First-principles data

Crystal; Symmetry; Case; Theory; Remark; Formation energy per atom [eV per atom]; measured
AlInYN₃; Cm, no. 8; -; r2SCAN; -; -1.1; -
Sn₂GeSi; R3m, no. 160; -; r2SCAN; doubtful: it includes the strain energy of another functional's geometry; 0.2; -
Hg₂AsI; R3m, no. 160; -; PBE+D3(BJ); -; -0.1; -
SnO; Pbcm, no. 57; two-dimensional (2D) nanosheet, 1 layer thick; rev-vdW-DF2; -; -1.3; -
Zn₂SO; P4/mmm, no. 123; -; revPBE; -; -0.7; -
Al₄AsP₂Sb; Amm2, no. 38; -; PBEsol; -; -0.4; -
merenskyite (PdTe₂); -; -; optB88-vdW; doubtful: it includes the strain energy of another functional's geometry; -0.2; formation enthalpy -75.75 kJ/mol, or -0.2617 eV/atom (298.15 K, solution calorimetry)
FeCo2Ni3Pd2; Pm; -; MACE-MPA-0 (machine-learned potential); -; 0.0; -
MgCsCl₃; R3̄m, no. 166; -; revTPSS; doubtful: it includes the strain energy of another functional's geometry; -2.0; -
InB2N3; R-3c; -; PET-OMAD-S (machine-learned potential); doubtful: it includes the strain energy of another functional's geometry; -0.6; -
Pt₃Pd; Pm3̄m, no. 221; -; PBE; -; 0.0; -
Ta3NbO10; Amm2; -; PBE; -; -2.7; -
InAl3AsBi3; Cm; -; PBEsol; -; 0.0; -
HfSSe; P3m1, no. 156; -; r2SCAN; doubtful: it includes the strain energy of another functional's geometry; -1.7; -
zinc-blende GaSb; F-43m; -; LAK; doubtful: it includes the strain energy of another functional's geometry; -0.3; formation enthalpy -41.8 kJ/mol (298 K)
BiSbSeTe₂; R3m, no. 160; -; PBEsol+D3(BJ)+SOC; doubtful: it includes the strain energy of another functional's geometry; -0.2; -